Computed values

- cubic Ca₃MgSe₄ (calcium magnesium selenide) (P-43m): DFT (PBEsol) mean lattice thermal conductivity at 300 K 2.971 W/(m K), mean lattice thermal conductivity at 300 K with a single isotope of each element 3.011 W/(m K)
- double perovskite Ba₂ScNbO₆, under 8 GPa: PET-OMat-S (machine-learned potential) mean lattice thermal conductivity at 300 K 7.506 W/(m K), mean lattice thermal conductivity at 300 K with a single isotope of each element 7.528 W/(m K)
- wurtzite ZnO (P63mc), +1.5% shear strain between [0001] and [11-20]: DFT (r2SCAN) mean lattice thermal conductivity at 300 K 47.45 W/(m K), lattice thermal conductivity across the c axis at 300 K 45.28 W/(m K), lattice thermal conductivity along the c axis at 300 K 51.80 W/(m K), mean lattice thermal conductivity at 300 K with a single isotope of each element 52.74 W/(m K) [lab value: unstrained ZnO (P63mc): thermal conductivity = 54 W/(m K) (single crystal, along c, 300 K); unstrained ZnO (hexagonal, P63mc): thermal conductivity = 54 W/(m K) (300 K, mean over crystal axes); unstrained ZnO (wurtzite, P63mc): thermal conductivity = 60 W/(m K) (in the basal plane)]
- trigonal ScGaCu₂O₄ (scandium gallium copper oxide) (P-3m1), periodic 1/1 multilayer: PET-MAD-S 1.6 (machine-learned potential) mean lattice thermal conductivity at 300 K 14.63 W/(m K), lattice thermal conductivity across the c axis at 300 K 12.15 W/(m K), lattice thermal conductivity along the c axis at 300 K 19.61 W/(m K), mean lattice thermal conductivity at 300 K with a single isotope of each element 14.86 W/(m K)